Computed values

Compound & Symmetry & Case & Functional & Remark & Result \\
\hline
SiC & P6$_{3}$mc & Nb_Si at the Si core of the vacancy-type Frank partial dislocation, polytype 4H, Burgers vector b = 1/4[0001], line sense ⟨11-20⟩, fault lying in (0001), best core structure located, defects 12.3 Å apart along the core & HSE06 on r²SCAN geometries & the same calculation in r2SCAN missed its lab check in Si & defect–dislocation binding energy for q = +1, positive for attraction 1.28 eV; defect–dislocation binding energy for q = 0, positive for attraction 1.77 eV; defect–dislocation binding energy for q = -1, positive for attraction 2.38 eV \\
Mo & Im$\bar{3}$m & Ar solute substituting for Mo at the 71° mixed dislocation with Burgers vector 1/2⟨111⟩, Burgers vector b = 1/2⟨111⟩, ξ = ⟨111⟩, glide on (110), linear defect density of 1 per 8.1 Å & RPBE on PBEsol geometries & the same calculation in r2SCAN missed its lab check in other metals & defect–dislocation interaction energy, with attraction counted as positive 2.05 eV \\
GaAs & F-43m & interstitial Ni at the perfect screw dislocation, Burgers vector 1/2⟨110⟩, line along ⟨110⟩, core structure: glide set, reconstructed with a double period, one defect per 16.0 Å of line & dielectric-dependent r²SCAN hybrid on r²SCAN geometries & the same calculation in r2SCAN missed its lab check in Si & defect–dislocation binding energy for q = 0, positive for attraction 1.16 eV \\
BAs & F$\bar{4}$3m & interstitial lithium at the 90° Shockley partial with an boron core, Burgers vector 1/6⟨112⟩, line along ⟨110⟩, glide plane (111), core structure: glide set, with the double-period reconstruction, one defect per 13.5 Å of line & HSE06 on r²SCAN geometries & the same calculation in r2SCAN missed its lab check in Si; includes the potential of a charged line, which depends on the cell & defect–dislocation binding energy for q = +1, positive for attraction 1.03 eV \\
Si & Fd$\bar{3}$m & substitutional Ga on the Si site at the core of a vacancy-type Frank partial, Burgers vector 1/3⟨111⟩, line along ⟨110⟩, fault plane (111), core structure: 5/7 ring, with every atom fourfold, one defect per 15.4 Å of line & r²SCAN & this method missed its lab check & defect–dislocation binding energy at E$_{F}$ = E$_{V}$ + 0.15 eV, positive for attraction 0.80 eV; defect–dislocation binding energy at E$_{F}$ = E$_{V}$ + 0.54 eV, positive for attraction 0.48 eV \\
AlAs & F$\bar{4}$3m & substitutional In on the Al site at the Al-core 30° Shockley partial, Burgers vector 1/6⟨112⟩, line along ⟨110⟩, glide plane (111), core structure: glide set, with its core atoms paired along the line, one defect per 16.1 Å of line & dielectric-dependent r²SCAN hybrid on r²SCAN geometries & the same calculation in r2SCAN missed its lab check in Si & defect–dislocation binding energy for q = 0, positive for attraction 0.20 eV \\
GaP & F$\bar{4}$3m & substitutional C on the P site at the P core of a Lomer dislocation, Burgers vector 1/2⟨110⟩, line along ⟨110⟩, glide plane (001), core structure: 5/7 ring, one defect per 15.4 Å of line & r²SCAN & this method missed its lab check in Si; includes the potential of a charged line, which depends on the cell; the crystal between the cell's cores is strongly sheared & defect–dislocation binding energy for q = -1, positive for attraction 1.30 eV \\
GaSb & F$\bar{4}$3m & Zn_Ga substitutional defect at a 30° Shockley partial with Sb core, Burgers vector 1/6⟨112⟩, line along ⟨110⟩, glide plane (111), core structure: glide set, with its core atoms paired along the line, one defect per 17.3 Å of line & r²SCAN & this method missed its lab check in Si; includes the potential of a charged line, which depends on the cell & defect–dislocation binding energy at E$_{F}$ = E$_{V}$ + 0.09 eV, positive for attraction 0.26 eV; defect–dislocation binding energy at E$_{F}$ = E$_{V}$ + 0.36 eV, positive for attraction 0.26 eV \\
ZnS & F$\bar{4}$3m & substitutional N on the S site at the S-core 30° Shockley partial, Burgers vector 1/6⟨112⟩, line along ⟨110⟩, glide plane (111), core structure: glide set, unreconstructed, one defect per 15.2 Å of line & r²SCAN & this method missed its lab check in Si & defect–dislocation binding energy for q = 0, positive for attraction 1.02 eV \\
Al & Fm$\bar{3}$m & Mo solute substituting for Al at the 60° dislocation with Burgers vector 1/2⟨110⟩, Burgers vector b = 1/2⟨110⟩, ξ = ⟨110⟩, glide on (111), linear defect density of 1 per 8.5 Å & RPBE on PBEsol geometries & the same calculation in r2SCAN missed its lab check; only the best place tried, as it's hardly bound or is repelled & defect–dislocation interaction energy, with attraction counted as positive 0.00 eV \\
InP & F$\bar{4}$3m & Sn_In substitutional defect at a 30° Shockley partial with P core, Burgers vector 1/6⟨112⟩, line along ⟨110⟩, glide plane (111), core structure: glide set, with its core atoms paired along the line, one defect per 16.7 Å of line & r²SCAN & this method missed its lab check in Si; only the best place tried, as it's hardly bound or is repelled; includes the potential of a charged line, which depends on the cell & defect–dislocation binding energy for q = +1, positive for attraction 0.02 eV \\
Pt & Fm-3m & Y on Pt's site at the 1/2⟨110⟩ 60° dislocation, Burgers vector 1/2⟨110⟩, line along ⟨110⟩, glide plane (111), one defect per 8.3 Å of line & RPBE on PBEsol geometries & the same calculation in r2SCAN missed its lab check in other metals & defect–dislocation interaction energy, with attraction counted as positive 0.74 eV \\
Ge & Fd-3m & interstitial N at the Lomer edge dislocation, Burgers vector 1/2⟨110⟩, line along ⟨110⟩, glide plane (001), core structure: 5/7 ring, one defect per 16.1 Å of line & dielectric-dependent r²SCAN hybrid on r²SCAN geometries & the same calculation in r2SCAN missed its lab check in Si; may be much too strong, as the cell's other dislocations add to the shear; an electronic state is unsure; the crystal between the cell's cores is strongly sheared & defect–dislocation binding energy for q = +1, positive for attraction 1.42 eV \\
Nb & Im-3m & Ru on Nb's site at the 1/2⟨111⟩ edge dislocation, Burgers vector 1/2⟨111⟩, line along ⟨112⟩, glide plane (110), one defect per 8.0 Å of line & GGA-PBEsol & the same calculation in r2SCAN missed its lab check in other metals & defect–dislocation interaction energy, with attraction counted as positive 0.12 eV \\
Ag & Fm$\bar{3}$m & substitutional Ta on the Ag site at the 1/2⟨110⟩ edge dislocation, Burgers vector b = 1/2⟨110⟩, ξ = ⟨112⟩, glide on (111), linear defect density of 1 per 9.9 Å & RPBE on PBEsol geometries & the same calculation in r2SCAN missed its lab check; only the best place tried, as it's hardly bound or is repelled & defect–dislocation interaction energy, with attraction counted as positive -0.01 eV \\
Ta & Im-3m & Os on Ta's site at the 1/2⟨111⟩ screw dislocation, Burgers vector 1/2⟨111⟩, line along ⟨111⟩, one defect per 8.5 Å of line & r²SCAN on PBEsol geometries & this method missed its lab check; only the best place tried, as it's hardly bound or is repelled & defect–dislocation interaction energy, with attraction counted as positive -0.05 eV \\